Simulation summary

Formula & Space group & Case & Functional & Result \\
\hline
hexagonal AgMg2Zn3 & P6_3/mmc & - & r2SCAN meta-GGA & formation energy per atom -0.17 eV/atom \\
HfZrSeS5 & Pm & - & HSE06 hybrid DFT & calculated E_gap 1.05 eV \\
orthorhombic Au2BaO8S2 & Ccce & - & r2SCAN+rVV10 & formation energy per atom -1.50 eV/atom \\
tetragonal Ca2O4Ti & I4/mmm & - & HSE06 hybrid DFT & calculated direct gap Eg^dir 3.82 eV; density ρ 3.70 g/cm³; signed distance to the hull of all other phases (positive above) 68 meV per atom \\
tetragonal Be3HNi5 & P4/mmm & - & r2SCAN meta-GGA & electrical resistivity due to phonon scattering at 300 K in the direction of highest conductivity, calculated with r²SCAN 6.34 μΩ cm; resistivity ratio of the least conductive to the most conductive direction at the r2SCAN level 1.45; ρph(77 K) from Ziman's resistivity formula 0.63 μΩ cm; phonon-limited temperature coefficient of resistivity α (r2SCAN, 300 K) 0.463 % per K; r2SCAN Drude scattering time τ at 300 K 28.9 fs; ħω_p (r²SCAN) 4.89 eV \\
rhombohedral Cu2SrZn & R-3m & wavelength: 633, thickness: 10 & DFT (PBEsol) & minimum principal-axis plasma energy ħω_p,min 3.93 eV; optical reflectance for 633 nm light 72 %; quasi-static Q_LSPR (−ε1/ε2) at 633 nm 1.84; L* value 84; a* (redness/greenness) 5; colour coordinate b* 7 \\
La3Ge2Br3 & C2/m & - & r2SCAN+rVV10 & current spin polarization P (majority minus minority) 0.0 %; root mean square Fermi velocity 3.52 10⁵ m/s; minimum plasma energy ħω_p over all directions 0.50 eV; ρλ product 58.6 10⁻¹⁶ Ω m²; ρλ figure of merit along the optimum axis 21.8 10⁻¹⁶ Ω m²; highest ρλ among the transport axes 603.0 10⁻¹⁶ Ω m² \\
B2 AlNi & Pm-3m & - & r2SCAN meta-GGA & electrical resistivity due to phonon scattering at 300 K in the direction of highest conductivity, calculated with r²SCAN 5.48 μΩ cm; resistivity ratio of the least conductive to the most conductive direction at the r2SCAN level 1; Ziman resistivity ρe-ph at T = 77 K (r²SCAN) 0.76 μΩ cm; phonon-limited temperature coefficient of resistivity α (r2SCAN, 300 K) 0.37 % per K; Drude scattering time τ at 300 K 16.8 fs; ħω_p (r²SCAN) 7.30 eV \\